Formula	Space group	System	Method	Remark	Result	expt.
CaCu5-type YFe₅ (30-31)	-	-	r2SCAN	-	surface energy σ 2.03 J/m²	-
full-Heusler Co₂MnGe (110)	-	-	r2SCAN	-	E_vac − EF 4.63 eV	-
sphalerite ZnSe	-	-	HSE06	-	calculated direct gap Eg^dir 2.33 eV; calculated electronic band gap Eg with SOC included 2.19 eV; crystallographic density Dx 5.17 g/cm³; formation energy with respect to competing phases -540 meV atom⁻¹	band gap = 2.6 eV (300 K), band gap = 2.7 eV (bulk), density = 5.28 g/cm³ (sphalerite)
cubic BaSnO₃ (211)	Pm-3m, cubic	-	the study of adsorption in HSE06+D4 (starting from r2SCAN's structures)	-	ΔE_ads of H (HSE06-D4) -0.727 eV	-
monoclinic Zn₂InBi₅	Cm, monoclinic	-	r2SCAN+rVV10	-	formation energy 0.10 eV/atom	-
monoclinic ordered CdGeAs₁.₅P₀.₅	C2, monoclinic	temperature: 300	Boltzmann equation in PET-MAD, on a structure that the potential relaxed and DFT didn't	-	directionally averaged lattice contribution to the thermal conductivity at 300 K (MLFF + BTE) 7.67 W/m·K; lattice thermal conductivity (LTC) along the highest-LTC direction, MLFF-based BTE, 300 K 8.03 W/m·K; phonon thermal conductivity κph in the direction where it is lowest, from the Boltzmann equation with an ML potential at 300 K 7.13 W/m·K; κL anisotropy (max/min) at 300 K from the phonon BTE with an ML potential 1.13; directionally averaged lattice thermal conductivity κL of the isotopically pure crystal at 300 K from the phonon BTE with an ML potential 7.79 W/m·K; average phonon broadening relative to mode frequency at 300 K from the BTE with a machine-learning force field 1.20 %	-
Gd8CoAl7O24	P-1	-	HSE06	-	maximum atomic magnetic moment μ_max 6.88 μ_B; magnetization 0.00 T; energy gain of the FM state over the most stable alternative spin configuration -1 meV per magnetic atom	-
triclinic PbNb₁₂Se₁₆	P-1, triclinic	-	r2SCAN+rVV10	-	Wulff shape elongation 1.29; Wulff shape flatness 1.04; largest {hkl} Wulff area fraction 17 %; weighted surface energy of the Wulff shape 0.96 J/m²; formation energy E_f of 5 nm NPs -0.821 eV/atom; sphericity Ψ of the equilibrium particle shape 0.93	-
monoclinic BaAg₄	C2/m, monoclinic	-	r2SCAN	-	formation energy -0.15 eV/atom	-
monoclinic ordered In₀.₅Ga₁.₅O₃	Cm, monoclinic	-	r2SCAN	-	crystallographic density Dx 5.95 g/cm³; formation energy with respect to competing phases 96 meV atom⁻¹; cohesive energy 4.69 eV/atom	-
hexagonal La₅Ge₃ (0001)	P6₃/mcm, hexagonal	-	r2SCAN	-	non-dissociative NH₃ adsorption energy with the r2SCAN functional -0.83 eV	-
cubic LiTmCu₄	F-43m, cubic	-	r2SCAN	4f moments left out	net spin moment 0.00 μB per atom	-
cubic Cd₄B₆O₁₃	I-43m, cubic	-	r2SCAN	-	formation energy -2.15 eV/atom	-
triclinic Sc₁₁Nb₃O₂₄	P1, triclinic	-	r2SCAN+rVV10	-	crystallographic density Dx 4.49 g/cm³; formation energy with respect to competing phases 4 meV atom⁻¹; cohesive energy 7.23 eV/atom	-
YNi2	Fd-3m	(311) surface, slab: large	r2SCAN	-	N adsorption energy (r2SCAN) -2.24 eV	-
tetragonal Er₅P₄S	I4/m, tetragonal	-	r2SCAN	-	bulk modulus B 98 GPa	-